Calculated properties

Formula  System  Functional  Remark  Result
loss of one F atom from adsorbed BF2 to the Ir(100) surface, leaving BF* and F*  -  harmonic transition-state theory on RPBE//rev-vdW-DF2  -  log10 of the forward rate constant in s⁻¹ at 200 °C 2.2; log10 of the forward rate constant in s⁻¹ at 300 °C 3.9; log10 of the forward rate constant in s⁻¹ at 400 °C 5.1; log10 of the reverse reaction rate per site in s⁻¹ at unit coverages and 300 °C 7.2
the reaction SiH3CH3* → CH3* + SiH3* on Si-terminated Mo5Si3(110)  -  harmonic transition-state theory on optB88-vdW//rev-vdW-DF2  the same calculation in rev-vdW-DF2 missed its lab check on barriers; it probably has a faster way to split  log10 of the forward rate constant in s⁻¹ at 200 °C -6.7; log10 of the forward rate constant in s⁻¹ at 300 °C -3.4; log10 of the forward rate constant in s⁻¹ at 400 °C -1.0; log10 of the reverse reaction rate per site in s⁻¹ at unit coverages and 300 °C -5.0; log₁₀ of the surface reaction probability per collision from the gas phase at 300 °C -10.1
the reaction Ni(tmeda)Cl2* → Ni(tmeda)Cl* + Cl* on Ni/Si-terminated NiSi(111) precovered with 2.6 N(CH3)2 per nm²  1.54 nm² cell, tmeda: tetramethylethylenediamine  harmonic transition-state theory on rev-vdW-DF2  this method missed its lab check on clean surfaces' barriers; an adsorbed state may be short-lived; the barrier may be too high, as the path starts above the reactants' lowest state; may be too fast, as any rise to the separated fragments isn't counted  log10 of the forward rate constant in s⁻¹ at 200 °C 6.6; log10 of the forward rate constant in s⁻¹ at 300 °C 7.6; log10 of the forward rate constant in s⁻¹ at 400 °C 8.4
RuH(PF3)4(a) → Ru(PF3)4(a) + H(a) on RuAl(110)-Al/Ru  -  harmonic transition-state theory on r2SCAN+rVV10//rev-vdW-DF2  the same calculation in rev-vdW-DF2 missed its lab check on barriers; the barrier may be too low, as DFT didn't follow the whole path; the slab's lower magnetic state isn't used  log10 of the forward rate constant in s⁻¹ at 200 °C 10.5; log10 of the forward rate constant in s⁻¹ at 300 °C 10.9; log10 of the forward rate constant in s⁻¹ at 400 °C 11.3; log10 of the reverse reaction rate per site in s⁻¹ at unit coverages and 300 °C 6.8
the reaction CH2CCHCCH2* → CH2CCHCCH* + H* on Al/Cu-terminated η2-CuAl(001) (axes b < c < a)  -  harmonic transition-state theory on optB88-vdW//rev-vdW-DF2  the same calculation in rev-vdW-DF2 missed its lab check on barriers  log10 of the forward rate constant in s⁻¹ at 200 °C 0.0; log10 of the forward rate constant in s⁻¹ at 300 °C 2.3; log10 of the forward rate constant in s⁻¹ at 400 °C 4.0; log10 of the reverse reaction rate per site in s⁻¹ at unit coverages and 300 °C 5.1
the reaction Si3H8* + F* → SiH3SiH2SiH2* + HF* on Mo/Si-terminated tetragonal MoSi2(110)  -  harmonic transition-state theory on optB88-vdW//rev-vdW-DF2  the same calculation in rev-vdW-DF2 missed its lab check on barriers; an adsorbate has partly split  log10 of the forward reaction rate per site in s⁻¹ at unit coverages and 200 °C 0.5; log10 of the forward reaction rate per site in s⁻¹ at unit coverages and 300 °C 2.7; log10 of the forward reaction rate per site in s⁻¹ at unit coverages and 400 °C 4.3
the reaction Ru(C2H5)Cp(CO)2* → Ru(C2H5)Cp(CO)* + CO* on Ru(10-15) precovered with 11.8 H per nm²  1.69 nm² cell  harmonic transition-state theory on RPBE//rev-vdW-DF2  the saddle has no imaginary mode on a rigid slab; may be too fast, as any rise to the separated fragments isn't counted; the reactant is unbound in this method, so this means little  log10 of the forward rate constant in s⁻¹ at 200 °C 10.4; log10 of the forward rate constant in s⁻¹ at 300 °C 10.8; log10 of the forward rate constant in s⁻¹ at 400 °C 11.1
reaction Rh(CH2CHCH2)* + O* → Rh* + CH2CH(CH2)O* on Rh(100)  -  harmonic transition-state theory on optB88-vdW//rev-vdW-DF2  the same calculation in rev-vdW-DF2 missed its lab check on barriers; the saddle is only one stage's, and another may be higher; DFT didn't follow the whole path  log10 of the forward reaction rate per site in s⁻¹ at unit coverages and 200 °C -6.1; log10 of the forward reaction rate per site in s⁻¹ at unit coverages and 300 °C -3.1; log10 of the forward reaction rate per site in s⁻¹ at unit coverages and 400 °C -1.1; log10 of the reverse reaction rate per site in s⁻¹ at unit coverages and 300 °C 3.3
dissociation of adsorbed SiCl2CH3 to adsorbed CH3 and SiCl2 on Sc/Si-terminated ScSi(010) (c < a < b setting)  -  harmonic transition-state theory on r2SCAN+rVV10//rev-vdW-DF2  the same calculation in rev-vdW-DF2 missed its lab check on barriers; only an estimate, as no saddle converged  log10 of the forward rate constant in s⁻¹ at 200 °C 6.9; log10 of the forward rate constant in s⁻¹ at 300 °C 8.2; log10 of the forward rate constant in s⁻¹ at 400 °C 9.0; log10 of the reverse reaction rate per site in s⁻¹ at unit coverages and 300 °C 9.6
TiSi2(131) surface step SiBr2N(CH3)2(ad) → SiBrN(CH3)2(ad) + Br(ad) (Strukturbericht C54, Si/Ti-terminated, cell edges a < b < c)  -  harmonic transition-state theory on RPBE//rev-vdW-DF2  a bond is so stretched that an adsorbate may be little more than its pieces; the path may not begin at the reactant's pose  log10 of the forward rate constant in s⁻¹ at 200 °C 9.2; log10 of the forward rate constant in s⁻¹ at 300 °C 9.5; log10 of the forward rate constant in s⁻¹ at 400 °C 9.7
reaction SiH3Cl* → SiH2Cl* + H* on Si-terminated TaSi2(10-12) precovered with 3.9 N(CH3)2 per nm²  in-plane cell area 1.53 nm²  harmonic transition-state theory on optB88-vdW//rev-vdW-DF2  the same calculation in rev-vdW-DF2 missed its lab check on clean surfaces' barriers; a pose with a barely broken bond is lower; an adsorbed state may be short-lived; the saddle has no imaginary mode on a rigid slab; the layer rearranges into a higher form than its reference, and a lower one may exist  log10 of the forward rate constant in s⁻¹ at 200 °C 8.3; log10 of the forward rate constant in s⁻¹ at 300 °C 8.7; log10 of the forward rate constant in s⁻¹ at 400 °C 9.1
loss of one O atom from adsorbed MoOCl4 to the Mo(321) surface, leaving MoCl4* and O*, at a CH3 precoverage of 7.2 per nm²  in-plane cell area 1.11 nm²  harmonic transition-state theory on r2SCAN+rVV10//rev-vdW-DF2  the same calculation in rev-vdW-DF2 missed its lab check on clean surfaces' barriers; the layer rearranges into a higher form than its reference, and a lower one may exist; the barrier may be too high, as the path starts above the reactants' lowest state; the search may have missed a lower arrangement of the layer; may be too fast, as any rise to the separated fragments isn't counted  log10 of the forward rate constant in s⁻¹ at 200 °C -3.4; log10 of the forward rate constant in s⁻¹ at 300 °C -0.4; log10 of the forward rate constant in s⁻¹ at 400 °C 1.8
the reaction Al(CH3)Cl2* → AlCl2* + CH3* on Al-terminated Ni2Al3(10-11)  -  harmonic transition-state theory on optB88-vdW//rev-vdW-DF2  the same calculation in rev-vdW-DF2 missed its lab check on barriers  log10 of the forward rate constant in s⁻¹ at 200 °C 5.3; log10 of the forward rate constant in s⁻¹ at 300 °C 6.5; log10 of the forward rate constant in s⁻¹ at 400 °C 7.3; log10 of the reverse reaction rate per site in s⁻¹ at unit coverages and 300 °C 8.9; log₁₀ of the surface reaction probability per collision from the gas phase at 300 °C 0.0
reaction SiH3Cl* → SiH2Cl* + H* on Si-terminated CoSi2(111) precovered with 3.6 CO per nm²  in-plane cell area 1.12 nm²  harmonic transition-state theory on RPBE//rev-vdW-DF2  DFT didn't follow the whole path; the reactant is unbound in this method, so this means little  log10 of the forward rate constant in s⁻¹ at 200 °C 3.4; log10 of the forward rate constant in s⁻¹ at 300 °C 4.8; log10 of the forward rate constant in s⁻¹ at 400 °C 5.9
reaction Al(C2H5)2(MeCp)* → Al(C2H5)2* + (MeCp)* on Al-terminated D023-ZrAl3(110)  -  harmonic transition-state theory on rev-vdW-DF2  this method missed its lab check on barriers; a reactant or product has no intact minimum  log10 of the forward rate constant in s⁻¹ at 200 °C 10.0; log10 of the forward rate constant in s⁻¹ at 300 °C 10.4; log10 of the forward rate constant in s⁻¹ at 400 °C 10.7; log₁₀ of the surface reaction probability per collision from the gas phase at 300 °C 0.0
*Si2H6 + *F → *SiH3SiH2 + *HF over Si-terminated HfSi(210) (cell axes b < c < a)  -  harmonic transition-state theory on optB88-vdW//rev-vdW-DF2  the same calculation in rev-vdW-DF2 missed its lab check on barriers; an adsorbate has partly split; only an estimate, as no saddle converged  log10 of the forward reaction rate per site in s⁻¹ at unit coverages and 200 °C -4.5; log10 of the forward reaction rate per site in s⁻¹ at unit coverages and 300 °C -1.5; log10 of the forward reaction rate per site in s⁻¹ at unit coverages and 400 °C 0.7; log10 of the reverse reaction rate per site in s⁻¹ at unit coverages and 300 °C 9.8
decomposition of MoO2Br2* to MoO2Br* + Br* over silicon-terminated Mo3Si(110) with preadsorbed molybdenum (17.7 atoms/nm²)  in-plane cell area 1.35 nm²  harmonic transition-state theory on r2SCAN+rVV10//rev-vdW-DF2  the same calculation in rev-vdW-DF2 missed its lab check on clean surfaces' barriers; it may split as it lands; may be too fast, as any rise to the separated fragments isn't counted  log10 of the forward rate constant in s⁻¹ at 200 °C 11.8; log10 of the forward rate constant in s⁻¹ at 300 °C 11.9; log10 of the forward rate constant in s⁻¹ at 400 °C 12.0
reaction Cu(P(CH3)3)(acac)* → Cu(acac)* + P(CH3)3* on Al-terminated θ-CuAl2(001) precovered with 16.4 H per nm²  1.83 nm² cell, acac: acetylacetonate  harmonic transition-state theory on rev-vdW-DF2  this method missed its lab check on clean surfaces' barriers; the surface itself rearranges; a bond is so stretched that an adsorbate may be little more than its pieces; the layer rearranges into a higher form than its reference, and a lower one may exist; an adsorbed state may be short-lived; it may split as it lands; the saddle has no imaginary mode on a rigid slab; may include a further rebuilding of the surface; may be too fast, as any rise to the separated fragments isn't counted  log10 of the forward rate constant in s⁻¹ at 200 °C 2.9; log10 of the forward rate constant in s⁻¹ at 300 °C 4.5; log10 of the forward rate constant in s⁻¹ at 400 °C 5.6
reaction [CH3][N]1[SiH]2[N]([CH3])[C]12[CH3]* → cyclo[C(CH3)N(CH3)SiHN(CH3)]* on Co(0001)  -  harmonic transition-state theory on RPBE//rev-vdW-DF2  it probably has a faster way to split; an earlier saddle may be higher; further bonds break past the saddle  log10 of the forward rate constant in s⁻¹ at 200 °C -7.0; log10 of the forward rate constant in s⁻¹ at 300 °C -4.2; log10 of the forward rate constant in s⁻¹ at 400 °C -2.2; decadic logarithm of the backward rate coefficient in s⁻¹ at 300 °C 9.9; log₁₀ of the surface reaction probability per collision from the gas phase at 300 °C -2.2
HCO* → CO* + H* on the Al-terminated NiAl(100) surface  -  harmonic transition-state theory on optB88-vdW//rev-vdW-DF2  the same calculation in rev-vdW-DF2 missed its lab check on barriers  log10 of the forward rate constant in s⁻¹ at 200 °C -5.8; log10 of the forward rate constant in s⁻¹ at 300 °C -2.4; log10 of the forward rate constant in s⁻¹ at 400 °C 0.0; log10 of the reverse reaction rate per site in s⁻¹ at unit coverages and 300 °C 1.3
Hf(N(CH3)2)3(NH3)(ads) → Hf(N(CH3)2)3(ads) + NH3(ads) on the Hf/N-terminated HfN(100) surface  -  harmonic transition-state theory on RPBE//rev-vdW-DF2  the barrier may be too low, as DFT didn't follow the whole path  log10 of the forward rate constant in s⁻¹ at 200 °C 0.6; log10 of the forward rate constant in s⁻¹ at 300 °C 2.7; log10 of the forward rate constant in s⁻¹ at 400 °C 4.2; log10 of the reverse reaction rate per site in s⁻¹ at unit coverages and 300 °C -7.7
the reaction Ta(N(CH3)2)4(NH3)* → Ta(N(CH3)2)3(NH3)* + N(CH3)2* on N-terminated ε-TaN(10-11)  -  harmonic transition-state theory on r2SCAN+rVV10//rev-vdW-DF2  the same calculation in rev-vdW-DF2 missed its lab check on barriers  log10 of the forward rate constant in s⁻¹ at 200 °C 10.0; log10 of the forward rate constant in s⁻¹ at 300 °C 10.7; log10 of the forward rate constant in s⁻¹ at 400 °C 11.2; log10 of the reverse reaction rate per site in s⁻¹ at unit coverages and 300 °C -10.5
N(CH3)2(a) → CH3NCH2(a) + H(a) on Ti5Si3(0001)-Si/Ti  -  harmonic transition-state theory on RPBE//rev-vdW-DF2  the program warned about an electronic state; the saddle has no imaginary mode on a rigid slab; the saddle is mainly another motion than the bond's breaking  log10 of the forward rate constant in s⁻¹ at 200 °C 4.9; log10 of the forward rate constant in s⁻¹ at 300 °C 6.3; log10 of the forward rate constant in s⁻¹ at 400 °C 7.3; log10 of the reverse reaction rate per site in s⁻¹ at unit coverages and 300 °C -3.9